First-principles data

G0W0@ωB97X-D3(BJ)//ωB97X-D3(BJ) predicts that gaseous RuBr2(CO)2 (name: dibromodicarbonylruthenium) (remark: not checked against measurements) has a binding energy of occupied level 7 (counted from the highest, with levels of like energy grouped) of 12.8 eV, a binding energy of occupied level 8 (counted from the highest, with levels of like energy grouped) of 16.9 eV, a binding energy of occupied level 9 (counted from the highest, with levels of like energy grouped) of 17.2 eV, a binding energy of occupied level 10 (counted from the highest, with levels of like energy grouped) of 17.4 eV, a binding energy of occupied level 11 (counted from the highest, with levels of like energy grouped) of 17.7 eV and a binding energy of occupied level 12 (counted from the highest, with levels of like energy grouped) of 20.2 eV.
transition-state theory on r²SCAN+rVV10 predicts that a single N adatom on a bare TiO2 anatase (101) slab (remark: this method missed its lab check on barriers; it may desorb before it hops) has a rate per path of hopping in the second easiest direction (25 °C) of 1.9e-31 s⁻¹, a rate per path of hopping in the second easiest direction (100 °C) of 1.3e-22 s⁻¹, a rate per path of hopping in the second easiest direction (250 °C) of 1.8e-12 s⁻¹ and a rate per path of hopping in the second easiest direction (400 °C) of 7.3e-07 s⁻¹.
DFT (PBEsol) gives the band of the Si-O stretch of OH bonded to Si (the 3rd highest in wavenumber of 3 such; one mode per cell) at the reacting site before the step O-H* + O-SiMe2(NMe2)* → (O)2SiMe2* + HNMe2 (earlier: SiMe2(NMe2)2 binds at O-H and loses NMe2 as HNMe2) on amorphous SiO2 with 4.1 OH per nm² (1.5 nm² cell) (remark: not checked against measurements; one small patch, and a learned potential made the glass; rough, from few k-points) an infrared intensity (per cell, summed over both in-plane directions) of 370 km/mol.
DD-r²SCAN predicts that the Be(Ga)–Li(Ga) center in monoclinic gallium sesquioxide (ground-state configuration in each charge state) (remark: not checked against measurements) has a relaxation volume (charge -1, Fermi level at the valence band top) of 0.2 Å³, a relaxation volume (charge -1, Fermi level at the conduction band bottom) of -7.0 Å³, a slope of the formation energy with tensile biaxial strain in the (001) plane (charge -1, Fermi level at the valence band top) of -4 meV/% and a slope of the formation energy with tensile strain under uniaxial stress along [100] (charge -1, Fermi level at the valence band top) of 14 meV/%.
LC-ωPBE-D3(BJ)/SMD//B3LYP-D4 predicts that the aqueous cleavage of the Ge-O bond of Ge(GeH3)2(OH)-OGeH3 (a cluster model of germanium's native oxide) by water (model with 3 extra explicit waters, reacting directly in pure water without forming an adduct) (remark: this method missed its lab check; the change with temperature is unreliable) has a log10 of the Eyring rate per bond in s⁻¹ (80 °C, in pure water) of -2.6 and a log10 of the Eyring rate per bond in s⁻¹ (160 °C, in pure water) of -1.5.
LAK on r²SCAN geometries predicts that Be-doped InAlP2 (P-4m2, 1.4×10²¹ cm⁻³, 12.5% of Al sites substituted) (long-range-ordered alloy, regularly spaced neutral dopants, constrained to the pristine r2SCAN cell, no SO coupling) (remark: not checked against measurements) has a Fermi level below the valence band edge (undoped host with as many holes in jellium) of 0.279 eV.
r2SCAN meta-GGA gives ZnSe (F-43m) with a substitutional sodium concentration of 1.4×10²¹ cm⁻³ (6.25% of the zinc sublattice) (neutral dopants on a regular lattice, r2SCAN cell of the dopant-free crystal) (remark: not checked against measurements) a mean linear lattice strain if the cell were freed of 0.570 %, a linear lattice strain per dopant density of 4.15 Å³ and a theoretical change in the band gap from the dopants' lattice strain alone of -0.073 eV.
ωB97M-V/C-PCM//B3LYP-D4 predicts that aqueous H3O⁺ attack on the Si-O bond of the Si(CH2CH2CF3)(CH3)2-OSiH3 cluster (silylated oxide or low-k film model) by acid hydrolysis (associative pathway, 3 additional explicit waters, etchant concentration 1 mol/L) (remark: this method missed its lab check; the change with temperature is unreliable; probably too high, as the hydronium must stay beside the bond) has a log10 of the Eyring rate per bond in s⁻¹ (80 °C, 1 mol/L of etchant) of -3.9 and a log10 of the Eyring rate per bond in s⁻¹ (160 °C, 1 mol/L of etchant) of -2.6.
optB88-vdW//rev-vdW-DF2 gives the reaction MoO2I2* → MoOI2* + O* on Mo(110) precovered with 5.3 I per nm² (1.12 nm² cell) (remark: the same calculation in rev-vdW-DF2 missed its lab check on clean surfaces' barriers; the layer rearranges into a higher form than its reference, and a lower one may exist; the barrier may be too high, as the path starts above the reactants' lowest state) an activation barrier from the adsorbed reactant of 1.07 eV.
r²SCAN with semicore states gives an In atom (bonded to 6 O at 2.10 to 2.25 Å) in In-Ga-Zn oxide (amorphous, 3:2:1 metal atomic ratio) (defect-free quenched configuration #4) (remark: such values missed their lab check, which had only other elements; a learned potential made the glass) a quadrupole coupling C_Q of ¹¹⁵In of -186 MHz.
RPBE//r²SCAN+rVV10 gives the reaction In* + 3 F* + iPrOH(g) → In vacancy + InF2(OiPr)(g) + HF(g) at a top In atom (originally bonded to 3 O and 3 F) on fluorinated bixbyite In2O3(111), with 3.4 F per nm² (1.78 nm² cell) (remark: r2SCAN+rVV10 missed its lab check on which materials etch) an overall reaction energy per atom removed of 4.15 eV.
r2SCAN meta-GGA gives the N(O)–Sc(Hf) center in ordered Hf0.5Zr0.5O2 (space group Pc) (ordered phase of the alloy, minimum-energy defect configuration at each q) (remark: not checked against measurements) a relaxation volume (charge 0) of 4.5 Å³, a slope of the formation energy with tensile biaxial strain in the (001) plane (charge 0) of -23 meV/% and a slope of the formation energy with tensile strain under uniaxial stress along [100] (charge 0) of 57 meV/%.
DFT (PBEsol) gives Ba:Hf0.75Zr0.25O2 in the antipolar Pbca phase, 3.12 cation% Ba, with compensating V_O on 1.56% of O sites (zero pressure, one Hf23Zr8BaO63 SQS) (remark: not checked against measurements) a shortest edge of the pseudocubic cell of 5.003 Å, a middle edge of the pseudocubic cell of 5.085 Å and a longest edge of the pseudocubic cell of 5.250 Å.
PBEsol ΔSCF on r²SCAN+rVV10 geometries gives a surface C atom (bonded to 3 Si, and to O of the adsorbate; level with the adsorbate-free surface's top heavy atom) beside reacted O2 (turned into HO2 (with H from the slab, on C)) on (000-1)-oriented 4H-SiC with all top-layer C atoms capped 1:1 by H (surface coverage 1.02 nm⁻²) (remark: other products may be lower) a core-level C 1s binding energy (from the vacuum level of the adsorbate-free surface, calibrated to one measured line) of 287.93 eV and a core-level C 1s binding-energy shift (relative to the substrate's own line) of 1.79 eV.
r²SCAN+rVV10//rev-vdW-DF2 predicts that the reaction Co(Me-amd)2(g) + 1/2 CH3OH(g) → Co(s) + 4 HCN(g) + 1/2 CO(g) + 4 CH4(g) (Me-amd: N,N'-dimethylacetamidinate) (remark: this method missed its lab check, putting depositions too far uphill) has an electronic reaction energy of 3.40 eV, a reaction free energy with each gas at 1 bar (200 °C) of -1.98 eV, a reaction free energy with each gas at 1 bar (300 °C) of -2.97 eV and a reaction free energy with each gas at 1 bar (400 °C) of -3.94 eV.
PBEsol on rescaled r²SCAN geometries gives a freestanding (0001) thin film (t = 1.78 nm) of rhenium (space group P6_3/mmc) (8-monolayer film, J ∥ [11-20], 300 K) (remark: not checked against measurements) a ballistic conductance per width of 23.8 G₀/nm, a ballistic conductance per cross-sectional area of 1.04 ×10¹⁵ S/m², a ratio to the bulk's ballistic conductance per area of 0.897 and a ratio to the bulk's conductivity (at the same constant relaxation time) of 0.988.